First-principles data

Within DFT-r2SCAN, layered hexagonal AlN alloyed with Mg and Hf (16.7% and 16.7% of the cation sublattice, respectively), flat layers imposed (in-plane lattice fixed to that of wurtzite (0001) at +1% biaxial strain, one Al32Mg8Hf8N48 special quasirandom structure) (remark: not checked against measurements) is found to have a total energy difference with respect to the wurtzite-phase film of 200.6 meV per formula unit.

layered hexagonal (held flat) AlN with Ca on 8.33% of the cation sites and Zr on 8.33% of the cation sites (clamped to the wurtzite phase's (0001) plane at 0% biaxial strain, one quasi-random Al40Ca4Zr4N48 cell) was studied in DFT-r2SCAN (remark: not checked against measurements), where its total energy difference with respect to the wurtzite-phase film equals 367.7 meV per formula unit.

Within HSE06 on r²SCAN+rVV10 geometries, AlN with 6.25% cation-site Zr doping compensated by 2.08% cation-site vacancies in the layered-hexagonal (h-BN-type) phase, layers held planar (in-plane lattice fixed to that of wurtzite (0001) at +3% biaxial strain, one Al44Zr3N48 special quasirandom structure) (remark: not checked against measurements) is found to have a total energy difference with respect to the wurtzite-phase film of 138.9 meV per formula unit.

layered hexagonal AlN alloyed with Zn and Zr (8.33% and 8.33% of the cation sublattice, respectively), flat layers imposed (in-plane lattice fixed to that of wurtzite (0001) at -3% biaxial strain, one Al40Zn4Zr4N48 special quasirandom structure) was studied in DFT-r2SCAN (remark: not checked against measurements), where its total energy difference with respect to the wurtzite-phase film equals 580.5 meV per formula unit.